## Cd1 Mg3 O6 Pb1 in No. 160, lattice parameters set to Mg3CdSnO6 values
MS-B86bl results
density of states within about 0.4 eV of the Fermi energy: 0.389 states/eV per atom

## Pd1 Y8 in No. 189
HSE06 results
calculated electronic band gap: 0.00 eV